Computed values

The random-alloy phase of LaSc$_{0.75}$In$_{0.25}$O$_{3}$ (space group Pnma) was studied in r2SCAN, where its ΔH$_{mix}$ equals 0.9 meV/atom, its alloy interaction parameter equals 0.023 eV per shared site, its density equals 6.13 g/cm³ and its volume expansion relative to Vegard's rule equals 0.0 %.

Within r2SCAN, the random-alloy phase of Ca$_{0.9}$Ba$_{0.1}$WO$_{4}$ (space group I4$_{1}$/a) is found to have a ΔH$_{mix}$ of 10.2 meV/atom, an alloy interaction parameter of 0.678 eV per shared site, a density of 6.17 g/cm³ and a volume expansion relative to Vegard's rule of 0.1 %.

Within r²SCAN+rVV10, the random-alloy phase of Zn$_{0.25}$Ge$_{0.75}$Se (space group Pnma) is found to have a ΔH$_{mix}$ of 57.4 meV/atom, an alloy interaction parameter of 0.613 eV per shared site, a density of 5.07 g/cm³ and a volume expansion relative to Vegard's rule of 2.1 %.

The random-alloy phase of Sr$_{0.267}$Y$_{0.733}$Ge (space group Cmcm) was studied in r2SCAN, where its ΔH$_{mix}$ equals 60.4 meV/atom, its alloy interaction parameter equals 0.617 eV per shared site, its density equals 5.55 g/cm³ and its volume expansion relative to Vegard's rule equals -0.7 %.

A random alloy of Al0.5Ir0.5F3 (space group R-3c) was studied in r2SCAN, where its ΔH$_{mix}$ equals 31.0 meV/atom, its alloy interaction parameter equals 0.495 eV per shared site, its density equals 6.11 g/cm³ and its volume expansion relative to Vegard's rule equals -0.9 %.

The random-alloy phase of Cu$_{2}$Hg$_{0.75}$Co$_{0.25}$SnS$_{4}$ (space group I-42m) was studied in r2SCAN, where its ΔH$_{mix}$ equals 4.0 meV/atom, its alloy interaction parameter equals 0.171 eV per shared site, its net spin magnetization equals 0.00 μB per atom, its density equals 5.38 g/cm³ and its volume expansion relative to Vegard's rule equals -0.1 %.

The random-alloy phase of Er$_{0.5}$Gd$_{0.5}$VO$_{4}$ (space group I4$_{1}$/amd) was studied in r2SCAN, where its ΔH$_{mix}$ equals 2.4 meV/atom, its alloy interaction parameter equals 0.057 eV per shared site, its net spin magnetic moment excluding Er 4f moments equals 0.00 μB per atom, its density equals 5.75 g/cm³ and its volume expansion relative to Vegard's rule equals 0.0 %.

The random-alloy phase of Co$_{0.238}$Ni$_{0.762}$Si$_{2}$ (space group Fm-3m) was studied in r2SCAN, where its ΔH$_{mix}$ equals -34.9 meV/atom, its alloy interaction parameter equals -0.576 eV per shared site, its density equals 4.99 g/cm³ and its volume expansion relative to Vegard's rule equals -1.1 %.

Within r²SCAN+rVV10, the random-alloy phase of SnTe$_{0.625}$S$_{0.375}$ (space group Pnma) is found to have a ΔH$_{mix}$ of 24.1 meV/atom, an alloy interaction parameter of 0.206 eV per shared site, a density of 5.89 g/cm³ and a volume expansion relative to Vegard's rule of 1.6 %.

Within r²SCAN+rVV10, a random alloy of AgGaTe1.5S0.5 (space group I-42d) is found to have a ΔH$_{mix}$ of 23.6 meV/atom, an alloy interaction parameter of 0.251 eV per shared site, a density of 5.79 g/cm³ and a volume expansion relative to Vegard's rule of -0.4 %.

The random-alloy phase of Nb$_{3}$Te$_{0.25}$Rh$_{0.75}$ (space group Pm-3n) was studied in r2SCAN, where its ΔH$_{mix}$ equals 22.4 meV/atom, its alloy interaction parameter equals 0.477 eV per shared site, its density equals 9.27 g/cm³ and its volume expansion relative to Vegard's rule equals 0.1 %.

Within r²SCAN+U, the random-alloy phase of Mn$_{0.5}$Mo$_{0.5}$O$_{2}$ (space group P4$_{2}$/mnm) is found to have a ΔH$_{mix}$ of -33.3 meV/atom, an alloy interaction parameter of -0.400 eV per shared site, a net spin magnetization of 0.83 μB per atom, a density of 5.50 g/cm³ and a volume expansion relative to Vegard's rule of 4.5 %.

Within r2SCAN, a random alloy of Mo0.5Cr0.5Si2 (space group P6222) is found to have a ΔH$_{mix}$ of 22.5 meV/atom, an alloy interaction parameter of 0.271 eV per shared site, a density of 5.76 g/cm³ and a volume expansion relative to Vegard's rule of 0.6 %.

Within r²SCAN+U, the random-alloy phase of CaMg$_{0.75}$Fe$_{0.25}$Si$_{2}$O$_{6}$ (space group C2/c) is found to have a ΔH$_{mix}$ of 0.6 meV/atom, an alloy interaction parameter of 0.034 eV per shared site, a density of 3.37 g/cm³ and a volume expansion relative to Vegard's rule of 0.0 %.

Within r2SCAN, the random-alloy phase of Zn$_{0.767}$Pd$_{0.233}$Cu (space group Pm-3m) (remark: The cell didn't keep the structure that is given, since its atoms lie 0.36 Å (rms) from their sites and it was strained by 11%, so its values are those of a distorted form) is found to have a ΔH$_{mix}$ of -46.8 meV/atom, an alloy interaction parameter of -0.523 eV per shared site, a density of 9.11 g/cm³ and a volume expansion relative to Vegard's rule of 1.9 %.

The random-alloy phase of ZnSnP$_{0.208}$As$_{1.792}$ (space group I-42d) was studied in r²SCAN+rVV10, where its ΔH$_{mix}$ equals 1.4 meV/atom, its alloy interaction parameter equals 0.030 eV per shared site, its density equals 5.46 g/cm³ and its volume expansion relative to Vegard's rule equals 0.0 %.